Computed values

Formula & Space group & Theory & Average distance from the Tl site to the atoms in its nearest-neighbour shell [Å] \\
\hline
Tl2AsGeH & P2_1/m, monoclinic & r²SCAN+rVV10 & 2.848 \\
Tl4RuO4 & C2/m, monoclinic & r2SCAN meta-GGA & 2.903 \\